First-principles data

| compound | case | method | q_Ir (Hirshfeld, product 1) [e] | new O–H bond length in the second product [angstrom] | BO_Mayer(O–H) of the new bond in product 2 | Hirshfeld charge on O in the second product [e] |
|---|---|---|---|---|---|---|
| gas-phase reaction of the iridium amidinate complex Ir(Me-amd)(CO)$_{2}$ with OH to form Ir(CH$_{3}$NC(CH$_{3}$)NCH$_{2}$)(CO)$_{2}$ and H$_{2}$O | Me-amd: N,N'-dimethylacetamidinate | ωB97X-D3(BJ) | 0.03 | 0.96 | 1.00 | -0.33 |